Computed values

Calculations on the step in which adsorbed RhCl₂ and adsorbed H react to give adsorbed RhCl and adsorbed HCl on Al/Rh-terminated RhAl(110) with RPBE//rev-vdW-DF2 (remark: this method puts whole depositions too far uphill) yield a ΔE_rxn (species adsorbed separately) of 1.36 eV.
Calculations on the abstraction ZnCl₂(g) + SiCl₃(g) → ZnCl(g) + SiCl₄(g) with CCSD(T)//ωB97X-D3(BJ) (remark: the same calculation in ωB97M-V missed its lab check on activation energies; its basis overbinds saddles with such heavy atoms, so the barrier is probably too low) yield a doublet TS enthalpy relative to isolated reactants (T = 298 K) of 17.6 kJ/mol.
With LAK on r²SCAN geometries, we obtain for an O atom (bonded to 4 Zn; 2.83 Å from the defect) at an O vacancy holding one H (charge +1; as H on metal; the missing O was bonded to 1 In and 3 Zn; nearest metals Zn at 1.9 Å, Zn at 2.0 Å, In at 2.4 Å, Zn at 2.8 Å and Zn at 3.1 Å) in amorphous indium zinc oxide with an atomic In:Zn ratio of 1:5 (remark: such values missed their lab check; a learned potential made the glass) a C_Q(¹⁷O) of 2.07 MHz.
With LDA, we obtain for erbium-doped tetragonal Hf₀.₅Zr₀.₅O₂ (space group P42/nmc) with Er on 6.25% of its cation sites and compensating vacancies on 1.56% of its O sites (on a (111) polar-phase template at +2% epitaxial strain, in its own energetically favored orientation, one Hf₁₅Zr₁₅Er₂O₆₃ quasirandom configuration) (remark: not checked against measurements; the tetragonal cell is distorted, and is tetragonal only on average) a direction-averaged optical permittivity of 5.26.
Calculations on the gas-phase dissociation TeMe⁻ → Te + CH3⁻ with ωB97M-V//ωB97X-D3(BJ) (remark: not checked against measurements) yield a dissociation energy D_0 of 3.83 eV.
With transition-state theory on optB88-vdW//r²SCAN+rVV10, we obtain for the reaction HfCl4 → HfCl3* + Cl* at a full inhibitor layer of butylphosphonic acid (bound by BuPO3H2 → PC4H10O3* + ½ H2; 5.9 per nm²) on Mo (110), bare (1.54 nm² supercell, gas pressure 10 Pa) (remark: not checked against measurements; a higher saddle may lie on the way; an inhibitor lifts off the surface, over an unknown barrier; from a constrained structure, not a true saddle; includes a rearrangement of the surface; the inhibitors move aside, over an unknown barrier; the top may be a constrained point on the way into the layer; with estimated vibrations) an Arrhenius Ea of the reaction from the adsorbed state at 250 °C of 1.44 eV, a lg(k/s⁻¹) for the reaction starting from the adsorbed state, 250 °C of -1.4 and a log10 of the forward turnover frequency in s⁻¹ at 250 °C, neglecting the reverse reaction of -10.3.
Calculations on Cl interstitial in amorphous In-Ga-O (In:Ga = 1:5) (mean over 3 sites with 2 Ga around the defect's anion, Fermi level at the conduction band minimum, against ½Cl2) with HSE06 (remark: a learned potential made the glass; not checked against measurements) yield an energy required to form the defect in charge state -1 of -0.66 eV.
With r²SCAN ΔSCF on r²SCAN+rVV10 geometries, we obtain for a surface Pt atom (bonded to 9 Pt, and to C of the adsorbate; 0.1 Å above the adsorbate-free surface's top heavy atom; one of 3 alike) beside the adsorbed product of the step Ru(dmbd)(CO)3 → Ru(dmbd)(CO)2* + CO* (dmbd = 2,3-dimethylbutadiene) on bare (111)-oriented platinum surface (at a coverage of 0.94/nm²) (remark: its lab check passed, but had no case like this; the program warned about the relaxation's electronic state; the product may have lower forms) a Pt 4f7/2 binding energy (referenced to the Fermi level, calibrated to one measured line) of 71.23 eV, a XPS chemical shift of Pt 4f7/2 from the substrate component of 0.16 eV, an initial-state Pt 4f7/2 chemical shift referenced to the substrate signal of -0.19 eV and a Pt 4f7/2 XPS shift due to final-state effects, measured from the substrate's own peak of 0.35 eV.
Calculations on defect complex V_O + 2 H near the heterointerface of an amorphous HfO₂ film on amorphous InGaZn₄O₇ (1.8 Å deep in a-InGaZn₄O₇, measured from interface 1) with HISS (remark: one site in one model; a lower structure may be missing; the passivant doesn't stay bonded at the defect; not checked against measurements) yield a total binding energy with respect to 2 isolated H atoms (positive = stable), Fermi level at the a-InGaZn₄O₇ valence band edge of 11.76 eV, a −ΔE for the capture of 2 free H atoms, EF at midgap of a-InGaZn₄O₇ of 8.36 eV and an E_bind(2 H) referenced to free atoms, positive for binding, at EF = EC of a-InGaZn₄O₇ of 4.97 eV.
With HSE06 on r²SCAN geometries, we obtain for an O atom (neighbours Ga at 1.87 Å (which has 4 O), Ga at 1.90 Å (4 O), Ga at 1.92 Å (4 O); 2.81 Å from the defect) at an O vacancy (charge 0; the missing O was bonded to 3 Ga; nearest metals Ga at 1.5 Å, Ga at 1.6 Å, Ga at 2.2 Å, Ga at 3.4 Å and Ga at 3.5 Å) in amorphous form of Ga₂O₃ (remark: such values missed their lab check; a learned potential made the glass) a C_Q(¹⁷O) of 5.90 MHz and an EFG tensor asymmetry of 0.61.
Calculations on C on O's site next to C on O's site in α-quartz SiO2 (space group P3221) (charge -1, spin 1/2, about C1 symmetry, nucleus: Si with 3 O at 1.63 to 1.66 Å and 1 C at 1.81 Å, 1.81 Å from the atom with the most spin) with r²SCAN on HSE06 geometries (remark: the isotropic part lacks core polarization) yield an isotropic HFCC of ²⁹Si of 13.3 MHz and an axial component b of the ²⁹Si hyperfine tensor (A∥ = a + 2b) of -4.71 MHz.
With scalar-relativistic MP2, we obtain for the Kr–Pd pair (neutral atoms, isolated) (lowest electronic state obtained, classical binary collision, repulsive part of the potential only, energy in the centre-of-mass frame) (remark: not checked against measurements) a momentum transfer cross-section σmt at a collision energy of 100 eV of 4.61 Å², a momentum transfer cross-section σmt at a collision energy of 300 eV of 3.00 Å², a momentum transfer cross-section σmt at a collision energy of 1000 eV of 1.69 Å² and a momentum transfer cross-section σmt at a collision energy of 3000 eV of 0.881 Å².
With HSE06 on r²SCAN geometries, we obtain for an In atom (bonded to 4 O and 1 H; to 5 O without the defect; 2.23 Å from the defect) at an O vacancy holding one H (charge +1; as H on metal; the missing O was bonded to 2 In, 1 Ga and 1 Zn; nearest metals Ga at 1.8 Å, In at 2.2 Å, In at 2.3 Å, Zn at 2.4 Å and In at 3.6 Å) in amorphous InGaZnO4 (cooled at 270 K/ps) (remark: such values missed their lab check, which had only other elements; a learned potential made the glass; the sign means little, as η is near 1) a C_Q (e²qQ/h) of ¹¹⁵In of -129 MHz.
Calculations on Gd incorporated on the C sublattice (GdC) in 4H-silicon carbide (Wyckoff site 2a, coordination number 4 with Si ligands, mean distance 1.89 Å, each chemical potential equal to the energy per atom of the pure element) with HSE06 (remark: the guest's 4f shell is frozen; not checked against measurements) yield a formation energy (charge -1, Fermi level at VBM) of 13.52 eV.
With rev-vdW-DF2, we obtain for the reaction RuOF4(g) + 2 HCHO(g) → Ru(s) + CO2(g) + CO(g) + 4 HF(g) (remark: this method missed its lab check, putting depositions too far uphill) a reaction energy (electronic) of -4.66 eV, a free energy of reaction, ΔGr, at 200 °C and a partial pressure of 1 bar for each gas of -6.54 eV, a free energy of reaction, ΔGr, at 300 °C and a partial pressure of 1 bar for each gas of -6.92 eV and a free energy of reaction, ΔGr, at 400 °C and a partial pressure of 1 bar for each gas of -7.31 eV.
Calculations on one H2 molecule on free-standing graphene with a divacancy whose 4 rim atoms are replaced by O with rev-vdW-DF2 on r²SCAN+rVV10 geometries (remark: r2SCAN+rVV10 missed its lab check on the few such cases measured) yield a physisorption binding energy Eb (negative for a bound state) of -0.073 eV.
With r2SCAN, we obtain for Ru incorporated on the Nb sublattice (RuNb) in trigonal diniobium nitride (Nb₂N) (space group P3̄1m) a Bader charge on Ru of -0.26 e, a magnetic moment on the Ru atom of 0.0 μB, a relaxation volume of -2.9 Å3 and a closest Ru-N contact of 2.08 Å.
With rev-vdW-DF2//r²SCAN+rVV10, we obtain for the reaction O-H* + SnI4 → O-SnI3* + HI (first ligand exchange) on hydroxylated rutile SnO2(110), with 4.7 terminal OH and 4.7 bridging OH per nm² (1.29 nm² cell) (remark: not checked against measurements; includes a rearrangement after desorption; other bonds change too; sensitive to the slab's thickness) a desorption energy of the volatile product of -0.15 eV.
With scalar-relativistic CCSD(T), we obtain for the Ca–Sr pair (neutral atoms, isolated) (lowest state found, impact parameter b = 0, vs. Ecm) (remark: not checked against measurements) a turning-point distance for a collision energy of 1 eV of 3.143 Å, a turning-point distance for a collision energy of 3 eV of 2.529 Å, a turning-point distance for a collision energy of 10 eV of 1.856 Å, a turning-point distance for a collision energy of 30 eV of 1.463 Å, a turning-point distance for a collision energy of 100 eV of 1.100 Å and a turning-point distance for a collision energy of 300 eV of 0.820 Å.
With transition-state theory on ωB97M-V//PBE0-D3(BJ), we obtain for the gas-phase reaction Rh(iPr-amd)(chd) + NH3 → Rh(NH2)(chd) + HiPr-amd (chd: 1,3-cyclohexadiene, iPr-amd: N,N'-diisopropylacetamidinato) (remark: not checked against measurements; the saddle lies below the separated products; the barrier from the reactants' complex may be much higher) a log10 of the pseudo-first-order rate coefficient (s⁻¹) at 200 °C under 100 Pa of the co-reactant of -3.4, a log10 of the pseudo-first-order rate coefficient (s⁻¹) at 300 °C under 100 Pa of the co-reactant of -1.2 and a log10 of the pseudo-first-order rate coefficient (s⁻¹) at 400 °C under 100 Pa of the co-reactant of 0.3.
With HSE06, we obtain for a near-interface V_O at the 4H-SiC(11̄00)/SiO₂ interface (4.6 Å deep in the a-SiO₂ layer measured from interface 2, bonded to 2 Si) (remark: one site in one model; this method missed its lab check) an A_iso(29Si) of the atom with the highest spin population, q = -1 of -1226.4 MHz.
Calculations on gaseous Co(SiH3)⁻ (quartet, anion of: (silyl)cobalt) with ωB97X-D3(BJ) (remark: a ground state's spin is unsure) yield a r(Co-Si) of 2.496 Å.
With PBEsol + Boltzmann transport with a constant mean free path, we obtain for rhombohedral RbGa₇ (space group R3̄m) (r2SCAN-relaxed structure) (remark: the same calculation in r2SCAN missed its lab check; so anisotropic that a polycrystal's value can lie far from the mean) a Hall carrier concentration nH at 295 K (from the magnitude of the mean RH) of 0.138 ×10²² cm⁻³ and a Hall mobility at 295 K divided by the mean free path in nm of 10.3 cm²/Vs.
With rev-vdW-DF2, we obtain for HCO/PtSi(011), Si-terminated, axes b < a < c (remark: this method missed its lab check) an E_form (ref. CH₄(g), H₂O(g), H₂(g)) of 1.47 eV.